First-principles data

Formula  Symmetry  System  Theory  Result  measured
BeCd₄STe₄  Imm2  -  PBEsol  formation energy per atom -0.37 eV per atom  -
HfZrTiS6  P312  -  HSE06+D3(BJ)  calculated band gap 1.07 eV  -
NaLi2MoF6  R-3  +3% uniaxial strain along [0001]  MACE-MPA-0 (machine-learned potential)  lowest optical phonon frequency at Γ (imaginary shown as negative) 106.5 cm-1  -
Y₄In₃GaSe₂  Pm  -  r²SCAN  mass per unit volume 6.138 g/cm3; average nearest-neighbour interatomic distance 2.830 Å; a-axis lattice constant 7.531 Å; lattice constant b 4.339 Å; unit-cell edge length c 8.080 Å; angle between the a and c axes of the conventional cell 108.1 °  -
Ba3GeO5  P-43m  -  PBEsol  isotropic Poisson ratio (VRH) 0.357; longitudinal acoustic velocity (polycrystalline average) 4.475 km s⁻¹; S-wave velocity of the polycrystalline material 2.107 km s⁻¹; θ_D from elastic constants 265.9 K  -
SnZrI₄Cl₂  P1̄  -  LDA  CBM effective mass 0.32 m_0  -
Hf4Ir4BiSb3  P-43m  -  PBEsol  bulk modulus K 165 GPa  -
MgZnMo₂N₄  P3̄m1  -  PET-OMat-S (machine-learned potential)  bulk modulus K 246 GPa  -
Mo3C2  C2/m  -  PBEsol  formation energy per atom -0.12 eV per atom  Mo3C2 (phase not stated): formation enthalpy -64 kJ/mol, or -0.133 eV/atom
Ta₃Al₂Si₄  C2  -  PBEsol  lowest optical phonon frequency at Γ (imaginary shown as negative) 87.72 cm-1; electron-phonon coupling parameter 0.148; electronic mean free path at T = 300 K 23.74 nm  -
boron trichloride  P6₃/m  -  DD-r2SCANH  calculated min. direct gap 9.234 eV  -
germanium carbide  P4₂/mnm  -  PBEsol  lowest optical phonon frequency at Γ (imaginary shown as negative) 74.29 cm-1  -
MgIn2SnO6  P-3m1  -  r2SCAN+D3(BJ)  calculated band gap 0.60 eV  -
Pb₂TaO₄  I4/mmm  at 2 GPa  r²SCAN  electronic density of states near the Fermi level (within about 0.2 eV) 0.383 states/eV per atom  -
Mg₆In₂O  P4/mmm  -  HSE06  lowest optical phonon frequency at Γ (imaginary shown as negative) 86.39 cm-1  -
Mg₂PtAg  P4/mmm  -  SCAN+rVV10  formation energy per atom -0.65 eV per atom  -